Calculated properties

r²SCAN+rVV10 predicts that the reaction BH3(g) → BH2* + H* (dissociative adsorption) at the two atoms of one dimer (bare Si and bare Si) on clean Si0.25Ge0.75(001)-(2×1) (2.51 nm² surface cell) (remark: one random arrangement of the alloy) has a B-Si internuclear distance across the new bond in the optimized product structure of 1.94 Å and a H-Si internuclear distance across the new bond in the optimized product structure of 1.50 Å.
ωB97M-V/SMD//B3LYP-D4 gives the aqueous cleavage of the Si-O bond of Si((CH2)3NH2)(OH)2-OSiH3 (a cluster model of a low-k film or a silane's monolayer) by water (associative route in pure H₂O, 3 explicit waters in addition to the reactants) (remark: this method missed its lab check; in ωB97M-V/SMD it lies below a neighboring minimum, so is no barrier from that side) a relative Gibbs energy of TS2 (hydrogen transfer, 25 °C, separated reactants as zero) of 60.8 kJ/mol.
HSE gives a complex of a B atom occupying a Si lattice site and the C vacancy in 3C-SiC [F-43m, #216] (most favourable atomic arrangement for each defect charge) (remark: not checked against measurements) a defect relaxation volume in charge state +1 at EF = E_VBM of -6.9 Å³, a relaxation volume in charge state +1 with the Fermi level at the conduction band minimum of -7.3 Å³, a rate of change of the formation energy with equibiaxial tensile strain in (001), charge +1, Fermi level at the top of the valence band of 133 meV/%, a minimum ∂E_form/∂ε over orientations, uniaxial tension along [110] with lateral relaxation, charge state +1, Fermi level at Ev of 15 meV/% and a strain coefficient of the formation energy (tension positive) for uniaxial loading along [110] with free lateral relaxation, most positive over orientations, charge +1, Fermi level at EV of 125 meV/%.
rev-vdW-DF2//r²SCAN+rVV10 predicts that the reaction O-H* + CoCp(CO)2 → O-Co(CO)2* + CpH (CoCp(CO)2 = dicarbonyl(cyclopentadienyl)cobalt) on methylated amorphous SiO2 (a model of SiOCH), with 2.8 Si-CH3 and 1.4 OH per nm² (1.45 nm² cell) (remark: not checked against measurements; a structure isn't fully relaxed; one patch of a glass that a learned potential made; the slab may have a lower form) has an overall reaction energy, separated reactants to separated products of 1.52 eV and an energy of desorption of the volatile product of 0.72 eV.
DD-PBE0 gives fluorine substituting for oxygen in amorphous In2O3 (replacing O that was bonded to In at 2.06, 2.13, 2.21 and 2.44 Å, Fermi energy at the conduction band edge, with respect to ½F2 and ½O2) (remark: a learned potential made the glass; not checked against measurements; one site in one model) a formation energy at charge +1 of -0.99 eV.
optB88-vdW//rev-vdW-DF2 predicts that Al(CH3)3Cl_ads + MoOCl3_ads → Al(CH3)2Cl_ads + MoO(CH3)Cl3_ads over Mo(321) (remark: the same calculation in rev-vdW-DF2 missed its lab check; only an estimate, as no saddle converged; further bonds break past the saddle) has an activation energy Ea (reference: reactants adsorbed separately) of 0.71 eV.
B2GP-PLYP-D3(BJ)//ωB97X-D3(BJ) gives gaseous ZrH (name: zirconium monohydride) (remark: the doublet is spin-contaminated, so the true gap may differ much; a ground state's spin is unsure) a doublet-state electronic energy with respect to the quartet state of 0.09 eV.
Measurements on ZrAl3 (phase not stated) find a work function of 3.31 eV (1400 K, approximate). rev-vdW-DF2 gives the (112) surface of ZrAl3 [I4/mmm] (outer planes as cut: AlZr/Al2/AlZr/Al2 at depths of 0.0/0.7/1.4/2.1 Å, axes: 4.0 × 4.0 × 17.3 Å) (remark: not checked against measurements) a work function of 4.29 eV.